{"formula": "GaAs (gallium monoarsenide)", "case": "vacant As site, charge +2, spin 1/2, about C3v symmetry, nucleus: Ga with 4 As at 2.45 to 2.48 Å, 3.82 Å from the atom with the most spin, mean of 3 alike", "xc": "r2SCAN on HSE06 geometries", "remark": "this charge is never the stable one; the isotropic part lacks core polarization; in a test radical the isotropic part was over 25% off the all-electron value", "isotropic ⁶⁹Ga hyperfine coupling a [MHz]": 18.1, "axial ⁶⁹Ga hyperfine coupling b (A∥ = a + 2b) [MHz]": 1.86}
{"formula": "In on Al's site near the interface of amorphous Al2O3 on amorphous InGaZnO4", "case": "0.8 Å into the amorphous Al2O3 from interface 1, at a site bonded to 4 O", "xc": "TASK", "remark": "one site in one model; shallow levels aren't counted", "stable charge across the gap of amorphous InGaZnO4 [e]": 0.00}
{"formula": "an O vacancy near the interface of SiO2 on 4H-SiC(11-20)", "case": "2.2 Å into the amorphous SiO2 from interface 2, at a site bonded to 2 Si", "xc": "HSE06", "remark": "one site in one model; one charge is only metastable; this method missed its lab check; includes rebonding", "vertical level above valence band of 4H-SiC (charge +1 to 0) [eV]": 3.15, "relaxation energy after the vertical transition (charge +1 to 0) [eV]": 4.56, "mass-weighted displacement ΔQ between the charge states (+1/0) [amu^½ Å]": 9.4}
{"formula": "an O vacancy near the interface of orthorhombic Hf0.5Zr0.5O2(100) on amorphous SiO2", "case": "0.6 Å into the amorphous SiO2 from interface 1, at a site bonded to 1 Hf + 1 Si", "xc": "HISS", "remark": "one site in one model; shallow levels aren't counted; includes a wider rearrangement of the stack", "stable charge with the Fermi level at the VBM of orthorhombic Hf0.5Zr0.5O2 [e]": 2, "stable charge with the Fermi level at the CBM of orthorhombic Hf0.5Zr0.5O2 [e]": 0.00}
{"formula": "breakdown of CH₃C(C)CCH already adsorbed on ruthenium (0001) into CH₃CC* and CHC*", "xc": "RPBE//rev-vdW-DF2", "remark": "not checked against measurements", "reaction energy (each species adsorbed separately) [eV]": 0.09}
{"formula": "H₃PO₄-promoted Si–N hydrolysis of the silicon nitride model cluster Si(NH₂)₃-NHSiF₃ in water", "case": "1 M etchant, 3 more waters treated explicitly, associative channel, distinct from the lowest-lying path found", "xc": "ωB97M-V/C-PCM//B3LYP-D4", "remark": "this method missed its lab check; ωB97M-V's Si-N barriers are far below those from measured etch rates", "Gibbs energy barrier at 25 °C (largest rise from the reactants or any minimum reached first) [kJ/mol]": 128.4}
{"formula": "gaseous Ge(CH2Ph)Cl3", "case": "name: (benzyl)trichlorogermane", "xc": "r2SCAN-D4//ωB97X-D3(BJ)", "remark": "not checked against measurements", "vertical ionization energy [eV]": 8.81, "adiabatic ionization energy [eV]": 8.53, "adiabatic electron affinity [eV]": 1.56, "anion vertical detachment energy [eV]": 3.17}
{"formula": "amorphous HfO₂ with 6.7 OH/nm²", "case": "reaction O-H* + Hf(NEtMe)4 → O-Hf(NEtMe)3* + HNEtMe (Hf(NEtMe)4 = tetrakis(ethylmethylamido)hafnium) at a full inhibitor layer of bis(dimethylamino)dimethylsilane (bound by SiMe2(NMe2)2 + H* → SiC4H12N* + C2H7N; 1.7 per nm²), 1.19 nm² supercell, gas pressure 10 Pa", "xc": "transition-state theory on optB88-vdW//r2SCAN+rVV10", "remark": "not checked against measurements; a surface atom is drawn up, over an unknown barrier; one patch of a glass that a learned potential made; with estimated vibrations", "Arrhenius activation energy of desorption of the gaseous product (250 °C) [eV]": 0.42, "log10 of the rate constant of desorption of the gaseous product in s⁻¹ (250 °C)": 10.8}